At the PBEsol level, Ca3Ag2Al7 [R-3m, rhombohedral] shows an electronic DOS in a window of about ±0.4 eV centered on the Fermi energy of 0.389 states/eV per atom.
According to PBEsol, Ga2Al2Te3Se3 [P1, triclinic] has a formation enthalpy of -0.5 eV/atom.
At the LDA level, a (11-20)-oriented film of TiV2C2 (about 7 Å thick (on the ordered crystal's own axes), with Mo for the outermost Ti) (remark: doubtful) shows a work function φ of 4.2 eV.
At the r²SCAN+rVV10 level, a manganese substitutional on germanium in ilmenite-type ZnGeO3 (1 in 8) shows a net spin magnetic moment per cell of 3 μB and a highest spin moment of any atom of 2.624 μB.
At the HSE06 level, a neutral vacancy on the rhodium sublattice in Ti2Rh [Cmcm, orthorhombic] (36-atom cell) shows an electronic DOS in a window of about ±0.4 eV centered on the Fermi energy of 0.560 states/eV per atom.
At the HISS level, a 2D sheet of MoO2Cl2 [Cc, monoclinic] (1 layer) shows a VBM depth below vacuum of 9.6 eV.
According to SOGGA11, Zn2SnSe4 [P-42m, tetragonal] has a 589 nm reflectivity of 23.19 %, a refractive index n (λ = 589 nm) of 2.800, an imaginary refractive index (589 nm) of 0.375, a refractive index n (λ = 193 nm) of 2.008 and an imaginary refractive index (193 nm) of 1.493.
At the PET-OMat-S+D3(BJ) (machine-learned potential) level, the LiCl (11-20) surface [P63/mmc, hexagonal] (10.6 Å film) shows a surface energy of 0.5 J/m^2.
At the optB88-vdW level, a 2D sheet of NaH3O2 [Pbca, orthorhombic] (1 layer) shows a VBM depth below vacuum of 6.0 eV.
At the HISS level, the MgFe4Sn6 (001) surface [I-42m, tetragonal] (9.5 Å film) shows an electronic DOS in a window of about ±0.2 eV centered on the Fermi energy of 0.244 states/eV per atom and a highest spin moment of any atom of 3.002 μB.
According to HSEsol, Ta2Ti2Cu3 [P3m1, trigonal] has an electronic DOS in a window of about ±0.4 eV centered on the Fermi energy of 0.806 states/eV per atom and an E_mix (ref. Ta4Cu3 and Ti4Cu3, both P6/mmm) of 0.772 meV per atom.
According to HSE06+D3, HfS2 [R-3m, rhombohedral] has a volume of 23 Å³/atom.
According to r2SCAN, the (101) surface of La2PdGa10 [I4/mmm] (8.6 Å film) has a mean NN distance of 2.661 Å, a film thickness measured between the outermost atomic centers of 8.075 Å and a shortest interatomic contact of 2.466 Å.
At the r2SCAN level, a potassium substitutional on lanthanum in LaRhSi2 [C2/c, monoclinic] (1 in 8) shows an a of 4.378 Å, a lattice parameter b of 16.99 Å, a unit-cell edge length c of 4.173 Å, a doped-site bond distance d_avg, averaged over the 15 nearest neighbours of 3.326 Å and a change in average atomic volume of 0.272 %.
According to PBEsol, the GeSi5 (001) surface [P21/m, monoclinic] (9.5 Å film, hydrogen-capped) has a surface energy γ relative to the bulk crystal and gas-phase H2 of 0.152 J/m^2.
According to r²SCAN+D3(BJ), a carbon substitutional on nitrogen (next to 1 Li, 1 Nb and 4 Sc) in LiSc2NbN4 [Fmm2, orthorhombic] (1 in 16) has a substitution energy of 4.3 eV.
According to r²SCAN0, Ag2SnFCl5 [I4mm] has a theoretical electronic band gap of 3.3 eV.
At the r2SCAN level, GdAgSi [P-62m] shows a compression modulus of 91 GPa.
According to HISS, Ca4Nb4Sn3Ge [Amm2, orthorhombic] has an electronic DOS in a window of about ±0.4 eV centered on the Fermi energy of 0.447 states/eV per atom.
At the HSE06 level, the (10-10) surface of TiPdAl [P63/mmc] (3.8 Å film) shows an electronic DOS in a window of about ±0.2 eV centered on the Fermi energy of 0.880 states/eV per atom.
At the r²SCAN-L level, the (110) surface of ZnO [I4cm] (13.5 Å film) (remark: doubtful: it includes the strain energy of another functional's geometry) shows a surface energy of 1.0 J/m^2.
At the SCAN+rVV10 level, the PdSnS (001) surface [P213, cubic] (12.2 Å film) (remark: doubtful: it includes the strain energy of another functional's geometry) shows a surface energy of 0.9 J/m^2.
At the r2SCAN level, a chlorine substitutional on selenium in a sheet of PtSe2 (12.5% Cl) shows a vertical distance between the top and bottom atoms of 2.666 Å, a doped-site bond distance d_avg, averaged over the 3 nearest neighbours of 2.580 Å and a ΔA_atom/A_atom of -0.560 %.
At the mBEEF level, a 2D sheet of VSnSe4 shows an electronic DOS in a window of about ±0.4 eV centered on the Fermi energy of 0.341 states/eV per atom, a spin polarization near the Fermi level of 61.63 % and a highest spin moment of any atom of 1.584 μB.
At the PBEsol level, YTeO [Cmce, orthorhombic] shows a volume of 20 Å³/atom.
According to r2SCAN, Ag2NiAu [Cmmm] has a volume of 16 Å³/atom.
At the r²SCAN+rVV10 level, an indium substitutional on aluminum in 2H-CuAlO2 [P63/mmc, hexagonal] (1 in 18) shows a substitution energy of 5.0 eV.
At the r²SCAN50 level, a neutral vacancy on the selenium sublattice (next to 2 Mo and 1 W) in WMo3S4Se4 [Pmm2, orthorhombic] (24-atom cell) shows a theoretical largest gap near EF of 2.616 eV and a theoretical ε(lowest unoccupied) − ε(highest occupied) of 2.616 eV.
According to r²SCAN+rVV10, the Rb2MgCl2I2 (100) surface [I4/mmm, tetragonal] (12.7 Å film) has a surface energy of 0.3 J/m^2.
At the HSE06 level, a neutral phosphorus-on-arsenic antisite in B5N3PAs [Imm2, orthorhombic] (50-atom cell) shows a theoretical largest gap near EF of 1.443 eV and a theoretical ε(lowest unoccupied) − ε(highest occupied) of 1.443 eV.
At the r2SCAN level, a sulfur substitutional on selenium (next to 4 La and 1 Se) in LaSe2 [C2/m, monoclinic] (1 in 16) shows an a of 8.358 Å, a lattice parameter b of 5.374 Å, a unit-cell edge length c of 7.997 Å, a doped-site bond distance d_avg, averaged over the 5 nearest neighbours of 3.001 Å and a change in average atomic volume of -0.802 %.
At the r2SCAN level, TaTi3Cu3 [P6mm, hexagonal] shows an electronic DOS in a window of about ±0.4 eV centered on the Fermi energy of 1.127 states/eV per atom, a Hill shear modulus of 59.45 GPa, a Hill-averaged Young's modulus of 157.7 GPa, an E_mix (ref. Ta4Cu3 and Ti4Cu3, both P6/mmm) of 12.13 meV per atom, a Poisson's ratio νH in the Hill approximation of 0.326 and a polycrystalline longitudinal elastic wave velocity vl of 5.260 km s⁻¹.